First-principles data

Compound; Symmetry; Functional; Result
HgGaAlGeP4; P21, #4; HSE06 hybrid DFT; "theoretical Eg (direct) 2.03 eV; theoretical fundamental gap including spin–orbit effects 1.90 eV; density ρ 4.81 g/cm³; E_hull (compound itself excluded from the hull) 8 meV atom⁻¹"
Na2SbAsSe4; P1, #1; HSE06 hybrid DFT; theoretical Eg (direct) 1.57 eV